[PET-OMat-S (machine-learned potential)] orthorhombic Pt3Cu (Pmmm): volume per atom = 14.8 Å3/atom
[PBE] HfC (P63/mmc): volume per atom = 13.3 Å3/atom